Simulation summary

Calculations on Ga-site Pb (site 1 of 3) in Ga4InPt3La2 (C222) (substitution level 1/12) with PBEsol yield an energy of substitution of 1.2 eV.

Calculations on the (1 0 0) SnNi2Sb surface (Pmmn) (11.9 Å thin film) with SevenNet-0 (machine-learned potential) yield a surface energy per unit area of 1.0 J/m^2.

With r2SCAN, we obtain for Nb3Ti13 (Amm2) an a-axis lattice constant of 6.530 angstrom, a lattice parameter b of 8.880 angstrom and a length of lattice vector c of 9.618 angstrom.

With PET-MAD-S 1.6 (machine-learned potential), we obtain for Cd-site Ga (next to 1 S, 2 Se and 1 Te) in ordered CdS0.2Se0.2Te0.6 (P1) (substitution level 1/15) an energy of substitution of 0.7 eV.

With MACE-MPA-0 (machine-learned potential), we obtain for ordered Ba0.5Ca1.5ZnNSb (Pm) a mean atomic volume of 24 Å3/atom.

With PBEsol, we obtain for a (10-10) film of Na3Sr3Sb2Bi (about 14 Å thick (on the ordered crystal's own axes), with Ba for the outermost Sr) a calculated direct band gap of 0.471 eV.

Calculations on Al-site Ge in AlGa3NP3 (Pmm2) (substitution level 1/4) with MACE-MPA-0 (machine-learned potential) yield an energy of substitution of 1.4 eV.

Calculations on a neutral S-on-Te antisite in Cd2HgS2Te (Imm2) (30-atom cell, from the pure elements) with r2SCAN yield a defect formation enthalpy ΔH_f of -0.3 eV.

With HSE06+D3, we obtain for ordered Hf0.6Zr0.4S0.8Se1.2 (Cm) a calculated direct band gap of 1.386 eV.

Calculations on Sb substituting for Ge in ZrGe (Pnma) (1 in 16) with r2SCAN yield a D(E) averaged from about 0.4 eV below to about 0.4 eV above E_F of 0.318 states/eV per atom.

With SevenNet-0 (machine-learned potential), we obtain for HfNi2Ge2 (I4/mmm) an E_form of -0.5 eV/atom.

Calculations on O-site P (4-fold site) in orthorhombic perovskite InLaO3 (substitution level 1/24) with r2SCAN yield a net spin magnetization integrated over the cell of 1 μB and a maximum atom-resolved spin moment of 0.467 μB.

With AM05, we obtain for Ru3MoSi2 (P4/mmm) a D(E) averaged from about 0.4 eV below to about 0.4 eV above E_F of 0.468 states/eV per atom.

Calculations on Ni2PtFe3Mn2 (Pm) with r²SCAN+rVV10 yield a D(E) averaged from about 0.4 eV below to about 0.4 eV above E_F of 0.624 states/eV per atom, a DOS spin polarization near E_F of -48.60 % and a maximum atom-resolved spin moment of 3.727 μB.

Calculations on RuZrSi (P2_1/m) with r2SCAN yield a ρ of 7.554 g/cm³, a mean nearest-neighbor separation of 2.533 angstrom and an average distance from Ru to its 6 nearest neighbors of 2.562 angstrom.

With HSE12s, we obtain for As-site Ga (next to 6 Nb) in NbTaCAs (P-6m2) (substitution level 1/8) a D(E) averaged from about 0.4 eV below to about 0.4 eV above E_F of 0.259 states/eV per atom.

With PBEsol, we obtain for the (11-20) surface of Nb2WMoC4 (P3m1) (5.9 Å film) a D(E) averaged from about 0.2 eV below to about 0.2 eV above E_F of 0.645 states/eV per atom.

Calculations on a neutral Cu monovacancy (site 1 of 2) in In2Cu2SiS6 (Cc) (supercell of 44 atoms) with r2SCAN yield a mean radial shift ⟨Δr⟩ of the defect's first neighbours (negative if inward) of 0.220 angstrom and a maximum host-atom displacement Δr_max of 0.557 angstrom.

With PBEsol, we obtain for Co2MgCa2 (C2/m) an a-axis lattice constant of 10.01 angstrom, a lattice parameter b of 4.996 angstrom, a length of lattice vector c of 4.429 angstrom, a ρ of 3.721 g/cm³, a mean nearest-neighbor separation of 2.644 angstrom and an average distance from Co to its 3 nearest neighbors of 2.500 angstrom.

With PBEsol+DMFT, we obtain for Hg-site Mo in cinnabar-type HgSe (substitution level 1/12) a long-time d-shell moment in the paramagnet (maximum over sites) of 2.435 μB and a maximum instantaneous local moment of a d shell of 2.788 μB.

Calculations on a neutral As monovacancy (next to 2 Al, 1 Ga and 1 In) in ordered In0.25Ga0.5Al0.25As (Pm) (supercell of 32 atoms) with r2SCAN (remark: doubtful: the moment doesn't fit the electron count, so bands are partly filled on this k-mesh) yield a net spin magnetization integrated over the cell of 0.832 μB and a maximum atom-resolved spin moment of 0.067 μB.

With r2SCAN, we obtain for Cu3Sr2S3O2 (Imm2) (remark: doubtful: the cell and its end members may not have kept one structure) a mixing energy relative to Sr2Cu3O5 and Sr2Cu3S5 in the Immm structure of 129.8 meV atom⁻¹.

With r2SCAN, we obtain for Ca2ScIn3O8 (Cm) a mean atomic volume of 12 Å3/atom.

Calculations on Mn-site Li in MnCsAs (P4/nmm) (substitution level 1/8) with HSE06 (remark: doubtful: it includes the strain energy of another functional's geometry) yield an energy of substitution of 0.1 eV.

With HSE06, we obtain for CdAg2SiSe2Te2 (Fmm2) a mean atomic volume of 29 Å3/atom.

With mBJ, we obtain for Cd3Mg3Se2Te4 (P3m1) a calculated largest gap near E_F of 1.967 eV and a calculated HOMO-LUMO energy gap ΔE_HL of 1.967 eV.

Calculations on a nanosheet of Sn2VTi2S10 (C2/m) (1 monolayer) with r²SCAN+D3(BJ) yield an ionization potential of 6.5 eV.

Calculations on the (1 0 0) PtK2Sb2 surface (Cmcm) (13.8 Å thin film) with PBEsol yield a surface energy per unit area of 0.2 J/m^2.

With r2SCAN, we obtain for Cu-site Cd in ZnCu2AgSc4 (R-3m) (substitution level 1/8) an a-axis lattice constant of 4.698 angstrom, a length of lattice vector c of 23.11 angstrom, an average distance from the dopant site to its 14 nearest neighbors of 3.112 angstrom and a relative change in mean atomic volume of 1.615 %.

With r²SCAN+SOC, we obtain for Pt2YGe (Pnma) a D(E) averaged from about 0.4 eV below to about 0.4 eV above E_F of 0.333 states/eV per atom.

With DD-RSH-CAM, we obtain for Ga-site Sn in GaNaGeO4 (I-4) (substitution level 1/5) a calculated largest gap near E_F of 4.472 eV, a calculated HOMO-LUMO energy gap ΔE_HL of 2.252 eV, a net spin magnetization integrated over the cell of 1 μB and a maximum atom-resolved spin moment of 0.146 μB.

With LDA, we obtain for Ni2La2Ca (Cmmm) a calculated band gap E_g of 0.0 eV.